We ran GGA-PBEsol on BaCaZnBi2 in Cmc21 (remark: without LO-TO splitting) and found that its highest-frequency Γ mode without LO–TO splitting is 214 cm^-1.

We ran EAM (force field) on monoclinic intermetallic Ta₃Mo₈ in C2/m (remark: without LO-TO splitting) and found that its highest-frequency Γ mode without LO–TO splitting is 253 cm^-1.

We ran PET-OMat-S (machine-learned potential) on InAl3As3Sb in P3m1 (remark: without LO-TO splitting) and found that its highest-frequency Γ mode without LO–TO splitting is 353 cm^-1.

We ran GGA-PBEsol on monoclinic intermetallic Sr₂ZnGa₂ in C2/m (remark: without LO-TO splitting) and found that its highest-frequency Γ mode without LO–TO splitting is 178 cm^-1.

We ran PET-OMAD-S (machine-learned potential) on rhombohedral ordered In₀.₅Al₀.₅Te in R3m (remark: without LO-TO splitting) and found that its highest-frequency Γ mode without LO–TO splitting is 268 cm^-1.

We ran PET-OMat-S (machine-learned potential) on tetragonal CoLaBC in P4/nmm (remark: without LO-TO splitting) and found that its highest-frequency Γ mode without LO–TO splitting is 968 cm^-1.

We ran EAM (force field) on Mg4Co in C2/c (remark: doubtful: it relaxed to a cell whose proportions differ from the given one's by over 8%; without LO-TO splitting) and found that its highest-frequency Γ mode without LO–TO splitting is 289 cm^-1.

When tetragonal copper cadmium indium sulfide CuCd₂InS₄ in I4̄2m is calculated with PET-OMat-S (machine-learned potential) (remark: without LO-TO splitting), the highest-frequency Γ mode without LO–TO splitting is 290 cm^-1.

We ran GGA-PBEsol on tetragonal intermetallic VMoRu in P4/nmm (remark: without LO-TO splitting) and found that its highest-frequency Γ mode without LO–TO splitting is 293 cm^-1.

We ran PET-OMat-S (machine-learned potential) on tetragonal intermetallic MgTiNi in P4/nmm (remark: without LO-TO splitting) and found that its highest-frequency Γ mode without LO–TO splitting is 295 cm^-1.

When orthorhombic NiPt₅GeSi₂ in Amm2 is calculated with GGA-PBEsol (remark: without LO-TO splitting), the highest-frequency Γ mode without LO–TO splitting is 423 cm^-1.

We ran PET-OMat-S+D3(BJ) (machine-learned potential) on monoclinic SnHf₂S₅Se in Cm (remark: without LO-TO splitting) and found that its highest-frequency Γ mode without LO–TO splitting is 325 cm^-1.

When tetragonal zirconium tantalum carbide Zr₄TaC₄ in I4/m is calculated with SevenNet-0 (machine-learned potential) (remark: without LO-TO splitting), the highest-frequency Γ mode without LO–TO splitting is 624 cm^-1.

We ran SevenNet-0 (machine-learned potential) on Sc4Ru3Co in I4/mmm (remark: without LO-TO splitting) and found that its highest-frequency Γ mode without LO–TO splitting is 276 cm^-1.

When Ti5Co6Zn in Immm is calculated with r2SCAN meta-GGA (remark: without LO-TO splitting), the highest-frequency Γ mode without LO–TO splitting is 334 cm^-1.

When cubic intermetallic W₃Cr in Fm3̄m is calculated with DFT-LDA (remark: without LO-TO splitting), the highest-frequency Γ mode without LO–TO splitting is 251 cm^-1.

We ran GGA-PBEsol on tetragonal intermetallic TiRu₅Al₄ in P4/mmm (remark: without LO-TO splitting) and found that its highest-frequency Γ mode without LO–TO splitting is 352 cm^-1.

We ran Stillinger-Weber (force field) on tetragonal ordered Cd₀.₂₅Hg₀.₅Zn₀.₂₅S in I4̄2m (remark: without LO-TO splitting) and found that its highest-frequency Γ mode without LO–TO splitting is 418 cm^-1.

When tetragonal ordered GaAs₀.₈Sb₀.₂ in I4̄ is calculated with PET-OMat-S+D3(BJ) (machine-learned potential) (remark: without LO-TO splitting), the highest-frequency Γ mode without LO–TO splitting is 260 cm^-1.

We ran GGA-PBEsol on cubic intermetallic RhPdAgIn in F4̄3m (remark: without LO-TO splitting) and found that its highest-frequency Γ mode without LO–TO splitting is 193 cm^-1.

We ran GGA-PBEsol on tetragonal intermetallic Fe₅CoNi₄ in P4/mmm (remark: without LO-TO splitting) and found that its highest-frequency Γ mode without LO–TO splitting is 309 cm^-1.

When orthorhombic CdCu₂SiS₂Se₂ in Fmm2 is calculated with GGA-PBEsol (remark: without LO-TO splitting), the highest-frequency Γ mode without LO–TO splitting is 457 cm^-1.

We ran GGA-PBEsol on rhombohedral molybdenum nickel silicide MoNi₂Si₃ in R3m (remark: without LO-TO splitting) and found that its highest-frequency Γ mode without LO–TO splitting is 388 cm^-1.

We ran GGA-PBEsol on Pb2HgS3 in C2/m (remark: without LO-TO splitting) and found that its highest-frequency Γ mode without LO–TO splitting is 279 cm^-1.

We ran MACE-MPA-0 (machine-learned potential) on tetragonal intermetallic NbNi₈ in I4/mmm (remark: without LO-TO splitting) and found that its highest-frequency Γ mode without LO–TO splitting is 261 cm^-1.

When tetragonal lithium strontium ruthenium oxide LiSr₂RuO₆ in I4/m is calculated with GGA-PBEsol (remark: doubtful; without LO-TO splitting), the highest-frequency Γ mode without LO–TO splitting is 735 cm^-1.

When monoclinic calcium yttrium selenide CaY₅Se₆ in C2/m is calculated with PET-OMat-S (machine-learned potential) (remark: without LO-TO splitting), the highest-frequency Γ mode without LO–TO splitting is 214 cm^-1.

We ran GGA-PBEsol on MnRuCoSi in F-43m (remark: without LO-TO splitting) and found that its highest-frequency Γ mode without LO–TO splitting is 309 cm^-1.

We ran MACE-MPA-0 (machine-learned potential) on monoclinic intermetallic La₃IrPt in C2/m (remark: without LO-TO splitting) and found that its highest-frequency Γ mode without LO–TO splitting is 138 cm^-1.

When tetragonal intermetallic CoPt₂Pd₂ in I4/mmm is calculated with GGA-PBEsol (remark: without LO-TO splitting), the highest-frequency Γ mode without LO–TO splitting is 255 cm^-1.

We ran SevenNet-l3i5 (machine-learned potential) on monoclinic Fe₂Ca₂Ge₂N in C2/m (remark: without LO-TO splitting) and found that its highest-frequency Γ mode without LO–TO splitting is 598 cm^-1.

We ran MACE-MPA-0 (machine-learned potential) on hexagonal intermetallic Mg₃La₃PdIn₂ in P6̄2m (remark: without LO-TO splitting) and found that its highest-frequency Γ mode without LO–TO splitting is 224 cm^-1.